Fe4Pd (C2/m, no. 12) was studied in EAM (force field) (remark: without LO-TO splitting), where its highest optical phonon frequency at Γ equals 298 1/cm. CuPd5Cd2 (I4/mmm) was studied in SevenNet-l3i5 (machine-learned potential) (remark: without LO-TO splitting), where its highest optical phonon frequency at Γ equals 198 1/cm.